{"formula": "Ti₂Ta", "sg": "P6/mmm", "xc": "r2SCAN meta-GGA", "V/N [A^3/atom]": 18}
{"formula": "ordered Cs₀.₅Rb₁.₅Se", "sg": "P4̄m2", "xc": "r2SCAN meta-GGA", "formation energy [eV atom⁻¹]": -1.3}
{"formula": "CsYZnF₆", "sg": "Imma", "xc": "GGA-PBE", "mass per unit volume [g/cm³]": 3.80, "decomposition energy ΔEd (compound minus competing phases) [meV atom⁻¹]": 12, "cohesive energy of the solid [eV atom⁻¹]": 4.66}
{"formula": "zinc-blende AlP", "sg": "F4̄3m", "case": "spin polarisation off", "xc": "r2SCAN meta-GGA", "formation energy [eV atom⁻¹]": -0.7, "lab value": "AlP (F-43m): formation enthalpy -39.8 kcal/mol (298 K)"}
{"formula": "NaMgAs", "sg": "F4̄3m", "xc": "r2SCAN meta-GGA", "mass per unit volume [g/cm³]": 2.96, "decomposition energy ΔEd (compound minus competing phases) [meV atom⁻¹]": 83, "cohesive energy of the solid [eV atom⁻¹]": 2.59}
{"formula": "cubic perovskite KNiF₃", "xc": "PBE0", "formation energy [eV atom⁻¹]": -2.7}
{"formula": "La₂YbSb₄", "sg": "P4̄m2", "xc": "GGA-PBEsol", "f-electron excitation energy to the unoccupied bands in the Hubbard-I approximation [eV]": 0.7}
{"formula": "CmTaO₄", "sg": "P2/c", "xc": "HSE06 hybrid DFT", "calculated band-gap energy [eV]": 5.2}
{"formula": "CdS₂O₇", "sg": "C2", "xc": "a learned potential", "energy above this phase of the lowest-lying other polymorph found by crystal structure prediction (both optimised with a machine-learned force field) [meV atom⁻¹]": -15}
{"formula": "Na₃LiGe₂O₆", "sg": "P2₁", "xc": "the RPA on the volume (on PBEsol's orbitals)", "RPA equilibrium volume [A^3/atom]": 13.13}
{"formula": "Cu₃ScSe₃", "sg": "C2/m", "case": "spin polarisation off", "xc": "r2SCAN meta-GGA", "V/N [A^3/atom]": 19}
{"formula": "TiCoIrPd", "sg": "Pmmm", "xc": "r2SCAN meta-GGA", "net magnetic moment μ [μB per atom]": 0.4}
{"formula": "Cu₂CdHfTe₄", "sg": "P4̄2m", "xc": "r2SCAN meta-GGA", "net magnetic moment μ [μB per atom]": 0.0}
{"formula": "Nb2WB2", "sg": "P4/mbm", "xc": "GGA-PBE", "V/N [A^3/atom]": 12}
{"formula": "Fe₃CrO₆", "sg": "Cmc2₁", "xc": "r²SCAN+U", "mass per unit volume [g/cm³]": 4.97, "decomposition energy ΔEd (compound minus competing phases) [meV atom⁻¹]": 64}
{"formula": "CeCo₂Ni₂Si", "sg": "Cmmm", "xc": "r2SCAN meta-GGA", "net magnetic moment μ [μB per atom]": 0.0}